First-principles data

[DFT-r2SCAN] Ti2Mn4Al3C3 in No. 15: electronic DOS at the Fermi energy = 0.41 per eV per atom
[DFT-r2SCAN] Hf2NbC3 in No. 164: bulk modulus B0 = 269 GPa